CuAu5Tl3As4P2 in P2_1/m
functional: DFT (r2SCAN)
energy of formation: -0.07 eV/atom

MgPdAu6 in Fm-3m
functional: DFT (r2SCAN)
energy of formation: -0.23 eV/atom